Simulation summary

formula; space group; functional; calculated band gap [eV]
MgGa2SeS2Te; P1; HSE06; 2.9